{"compound": "CaAuMgSi2", "space_group": "I-4m2", "method": "HSE06", "elastic stiffness coefficient c33 [GPa]": 158.7, "elastic stiffness coefficient c44 [GPa]": 58.08, "VRH Poisson's ratio": 0.242, "longitudinal sound velocity v_l (polycrystalline) [km/s]": 5.098, "transverse sound velocity v_t of the polycrystalline aggregate [km/s]": 2.974, "Θ_D (elastic) [K]": 365.8}
{"compound": "Na2NiBr5", "space_group": "I4mm", "method": "PBEsol", "formation enthalpy [eV atom⁻¹]": -0.98}